Computed values

PBEsol predicts that Pb6ZnSe7 [R-3m] (+1.2% uniaxial strain along [0001]) has an average volume per atom of 26.9 Å³/atom.